Computed values

At the optB86b-vdW on r2SCAN geometries level, La on Si's site in TiSi (space group Pnma) (remark: not checked against measurements) shows a solution energy (against bulk La and bulk Si) of 4.81 eV. At the BEEF-vdW on rescaled rev-vdW-DF2 geometries level, the Al-terminated NiAl(100) slab with Cu substituted at one Al site 2.9 Å below the surface (remark: the same calculation in rev-vdW-DF2 missed its lab check on pure metals; the clean slab may be magnetic) shows a substitution energy (Cu taken from solid Cu, Al returned to solid Al) of 0.88 eV. According to r2SCAN-D4//ωB97X-D3(BJ), the gas-phase dissociative electron attachment e⁻ + AlCl2(hmds) → AlCl(hmds) + Cl⁻ (hmds: bis(trimethylsilyl)amido) (remark: not checked against measurements) has a thermochemical threshold energy at 0 K of 1.49 eV. At the optB88-vdW//rev-vdW-DF2 level, the reaction Ni(CH2CHCH2)(Cp)* → Ni(Cp)* + CH2CHCH2* on Ni/Si-terminated NiSi(111) precovered with 2.6 Si per nm² (supercell area of 1.16 nm²) (remark: the same calculation in rev-vdW-DF2 missed its lab check on clean surfaces' barriers) shows an activation barrier from the adsorbed reactant of 0.47 eV. At the r2SCAN+rVV10 level, Ce-doped rocksalt Zn0.67Mg0.33O with Ce on 2.08% of cation sites and charge-compensating cation vacancies on 2.08% (σ = 0, single SQS configuration, Zn30Mg16CeO48) shows a volume per cation site of 19.25 Å³. According to r2SCAN+rVV10, the band of the torsion of OH bonded to Zr (one mode per cell) at the reacting site before the step Zr-O-H* + Hf(NMe2)4 → Zr-O-Hf(NMe2)3* + HNMe2 (earlier: ZrCl4 binds at O-H and loses Cl as HCl, then H2O replaces the grafted group's Cl with OH, releasing HCl (three times)) on alpha-cristobalite SiO2 (101) surface carrying 4.9 × 10¹⁴ single silanols/cm² (1.6 nm² surface cell) (remark: not checked against measurements; less sure, as it couples to atoms that were held) has an infrared intensity (per cell, field normal to the surface) of 24 km/mol. According to HSE06 ΔSCF on r2SCAN+rVV10 geometries, a Ge atom (in Cl3Ge; bonded to 3 Cl, and to O of the surface) of reacted GeCl4 (split into Cl3Ge (on Hf and O) and Cl (on Hf)) on pristine monoclinic HfO2(-111) (adsorbate coverage of 0.76 per nm²) (remark: its lab check passed, but had no case like this; a 3p hole stands in for the 3d one; other products may be lower; less sure, as electrons probably drifted into a level that the hole pulls down) has a core-level Ge 3d5/2 binding energy (from the vacuum level of the adsorbate-free surface, calibrated to one measured line) of 38.43 eV. At the LAK on r2SCAN geometries level, an In atom (bonded to 6 O; 3.59 Å from the defect) at an O vacancy (charge 0; the missing O was bonded to 4 Zn; nearest metals Zn at 1.7 Å, Zn at 1.7 Å, Zn at 1.8 Å, Zn at 2.4 Å and Zn at 3.2 Å) in In-Zn-O in the amorphous phase (In:Zn at. ratio 1:5) (remark: such values missed their lab check, which had only other elements; a learned potential made the glass; the sign means little, as η is near 1) shows a quadrupole coupling C_Q of ¹¹⁵In of 192 MHz. According to HISS + transition-state theory with a kT/h prefactor, a regular O atom near the interface of SiO2 on 4H-SiC(1-100) (1.1 Å into the amorphous SiO2 from interface 1, total charge +1, reaction: H in a bond of the channel → H on the interface's O) (remark: one path at one site in one model; not checked against measurements) has a log10 of the zero-point-corrected forward rate per second (at 125 °C) of -2.8, a log10 of the zero-point-corrected forward rate per second (at 400 °C) of 3.8, a log10 of the zero-point-corrected reverse rate per second (at 125 °C) of -12.9 and a log10 of the zero-point-corrected reverse rate per second (at 400 °C) of -2.1. According to r2SCAN+rVV10, the reaction S(g) → S(surface) on bare Mo(211) following sulfur adsorption, 1.0 × 10¹⁴ cm⁻² S added (0.97 nm² supercell) (remark: this method missed its lab check; r2SCAN+rVV10's magnetism here may be an artefact) has a mean reaction energy (from zero up to this coverage) of -6.15 eV. According to ωB97M-V//ωB97X-D3(BJ), the gas-phase dissociative ionization e⁻ + MgH(NiPr2) → MgH⁺ + NiPr2 + 2 e⁻ (remark: not checked against measurements) has a thermochemical threshold energy at 0 K of 10.00 eV. At the r2SCAN on r2SCAN+rVV10 geometries level, the reaction Si-C + CH3OH → Si-OCH3 + H-C of one molecule with one Si-C bond in non-crystalline silicon oxycarbide containing 9 atom % C but no H (simulation cell Si42C10O64) (reaction at Si having 2 Si–O and 2 Si–C bonds, cleaving a representative 1.93 Å bond to C that is 4-fold coordinated by Si at 109°, 113° and 117° to the cleaved bond) (remark: not checked against measurements; the glass is a bond-switching model; other bonds change too) shows an energy of the molecule beside the bond before it reacts (relative to the free gas and the empty glass) of -0.49 eV. At the r2SCAN with HSE06 band edges level, a substitutional yttrium impurity at the aluminum site (Y_Al) in MgAl2O4 spinel (space group Fd-3m) (each chemical potential set to the energy per atom of the pure element) (remark: not converged with the cell's size; not checked against measurements) shows a formation energy with Fermi level in mid gap of 0.83 eV and a most stable charge with Fermi level in mid gap of 0.00 e. At the r2SCAN+rVV10 with HSE06 band edges level, a substitutional gold impurity at the arsenic site (Au_As) in monoclinic As2Se3 (space group P2_1/c) (site 4e (3 × Se, mean bond length 2.43 Å)) (remark: a charge may not be stable) shows a highest stable charge of 2 e. At the r2SCAN meta-GGA level, Fe_Si at a 90° Si-core Shockley partial on the (0001) basal plane of C1 Si1 (space group P6_3mc) (4H polytype, Burgers vector 1/3⟨1-100⟩, line along ⟨11-20⟩, glide plane (0001), core structure: glide set, with the double-period reconstruction, one defect per 12.3 Å of line) shows a distance from Fe to its nearest atom (in the bulk, charge -1) of 2.00 Å, a Löwdin charge of Fe (in the bulk, charge -1) of 1.37 e and a Hirshfeld moment of Fe (in the bulk, charge -1) of 3.66 μB. According to r2SCAN+rVV10, the reaction SiH3* → SiH2* + H* (decomposition of an adsorbed fragment; the group's H moves to a surface Ga atom that is two bonds from its site, and its Si atom bonds to a surface As atom that is three or more bonds from its site) at two bonded surface atoms (Ga-SiH3 and As-H) on otherwise uncovered (110) surface of GaAs (1.35 nm² supercell) has a H-Ga distance at the transition state (a bond that the reaction forms) of 1.76 Å, a Si-As distance at the transition state (a bond that the reaction forms) of 2.82 Å, a Si-H distance at the transition state (a bond that the reaction breaks) of 1.88 Å and a lower bound on the transition state's imaginary frequency of 387 cm-1. At the r2SCAN meta-GGA level, an O atom (bonded to 1 In and 3 Zn; 3.33 Å from the defect) at interstitial H (charge +1; as a hydroxyl; nearest metals Zn at 2.5 Å, In at 2.6 Å, Zn at 2.7 Å, Ga at 2.9 Å and Zn at 2.9 Å) in amorphous multicomponent oxide with In, Ga and Zn cations in a mole ratio of 2:1:1 (remark: not checked against measurements; a learned potential made the glass; includes a lasting rearrangement of the glass; without the cell's charged background, about 0.2 eV higher per unit of positive charge; with the core hole its sign may differ) shows an initial-state O 1s binding-energy shift (relative to its element's mean in the defect-free film) of 0.28 eV and an initial-state O 1s binding-energy shift (relative to the same atom without the defect) of 0.04 eV. At the r2SCAN meta-GGA level, an In atom (neighbours O at 2.12, 2.14, 2.17, 2.23, 2.23 and 2.43 Å; nearest metal Ga at 3.13 Å; 4.7 Å from the defect) at an O vacancy (charge +1; the missing O was bonded to 2 In and 1 Ga; nearest metals Ga at 1.8 Å, In at 2.1 Å, In at 2.3 Å, In at 3.2 Å and Ga at 3.3 Å) in In-Ga-O in the amorphous phase (In:Ga at. ratio 2:1) (remark: a learned potential made the glass; the structure isn't a minimum in HSE06; it may ionize in a larger cell; this form is never the stable one in HSE06) shows a net s spin on the atom (in its PAW sphere) of 0.005 electrons, a net p spin on the atom (in its PAW sphere) of 0.001 electrons and a net d spin on the atom (in its PAW sphere) of 0.000 electrons. According to LAK on r2SCAN geometries, a Zn atom (bonded to 4 O; 2.44 Å from the defect) at interstitial H (charge -1; as a hydroxyl; nearest metals Zn at 2.3 Å, Zn at 2.4 Å, Zn at 2.7 Å, In at 2.7 Å and In at 3.0 Å) in In-Zn-O in the amorphous phase (In:Zn at. ratio 2:1) (remark: such values missed their lab check; a learned potential made the glass; it may ionize in a larger cell; metals trap two of the electrons, and in HSE06 such forms are almost never as stable as charge +1) has a quadrupole coupling C_Q of ⁶⁷Zn of 36.1 MHz. According to PW6B95-D3(BJ)//ωB97X-D3(BJ), the reactant complex of the gas-phase ligand exchange Hf(N(CH3)2)4 + Zn(C2H5)2 → Hf(N(CH3)2)3(C2H5) + Zn(N(CH3)2)(C2H5) (multiplicity: singlet) (remark: not checked against measurements) has an enthalpy at 298 K relative to the separated reactants of -45.2 kJ/mol. According to r2SCAN ΔSCF on r2SCAN+rVV10 geometries, a C atom (bonded to H, 2 C and N; one of 2 alike) of intact adsorbed SiH3(NiPr2) on bare, unpassivated (10-10) AlN (adsorbate coverage of 1.08 per nm²) (remark: its lab check passed, but had no case like this; at best metastable, as a reacted form is lower) has a core-level C 1s binding energy (from the vacuum level of the adsorbate-free surface, calibrated to one measured line) of 291.41 eV. At the LAK on r2SCAN geometries level, an In atom (with a share of the trapped electrons; neighbours O at 2.14, 2.26, 2.27 and 2.34 Å; nearest metal In at 3.00 Å; 4.72 Å from the defect) at interstitial H (charge -1; as a hydroxyl; nearest metals In at 2.4 Å, Zn at 2.4 Å, In at 2.5 Å, Ga at 2.6 Å and In at 3.1 Å) in amorphous multicomponent oxide with In, Ga and Zn cations in a mole ratio of 3:2:1 (remark: such values missed their lab check, which had only other elements; a learned potential made the glass; metals trap two of the electrons, and in HSE06 such forms are almost never as stable as charge +1) shows a quadrupole coupling C_Q of ¹¹⁵In of 283 MHz and a field-gradient asymmetry η of 0.65. At the transition-state theory on PBEsol with r2SCAN+rVV10's prefactor level, an isolated Mn adatom at the B-type step (triangular microfacet) on Ag(111) (remark: the same calculation in r2SCAN+rVV10 missed its lab check on barriers; the prefactor is assumed, and may be tenfold off) shows a rate per path of descending the step by exchange (25 °C) of 4.2e+10 s⁻¹. According to r2SCAN meta-GGA, a Zn atom (bonded to 4 O; 3.74 Å from the defect) at an O vacancy (charge +2; the missing O was bonded to 3 Zn; nearest metals Zn at 1.8 Å, Zn at 1.9 Å, Ga at 3.0 Å, Ga at 3.1 Å and Ga at 3.2 Å) in Ga-Zn-O in the amorphous phase (Ga:Zn at. ratio 1:2) (remark: such values missed their lab check; a learned potential made the glass; includes a lasting rearrangement of the glass) has a quadrupole coupling C_Q of ⁶⁷Zn of 37.0 MHz and a field-gradient asymmetry η of 0.25.